Calculated properties

Hg12Cd11VO24 in C2/m | r2SCANh | density 8.81 g/cm³ | energy above competing phases 53 meV/atom
NaHf3N4 in P63/mmc, v_{N}^{0}, N-rich | r2SCAN | defect formation energy 3.67 eV
Ba4SnS5 in I4/m | r2SCAN+rVV10 | volume 31.0 Å³ per atom
Sc2Te3 in Fddd, S_{i} | the study of a defect (r2SCAN+rVV10, against HSE06's band edges) | defect's formation energy in mid-gap, under the growth that favours it 1.87 eV | interstitial's formation energy in mid-gap, from its element 0.58 eV
CuGa2AsTe2 (001) in I-4m2 | r2SCAN+rVV10 | semilocal electron affinity 3.87 eV | semilocal ionisation energy 4.42 eV
K2MgTe2 in Ibam, no spin | r2SCAN | calculated least direct gap 3.13 eV
Ni2O(PO4) in I41/amd | r2SCAN+U | net moment 0.38 μB per atom
In8Se in I4/mmm | r2SCAN | net moment 0.00 μB per atom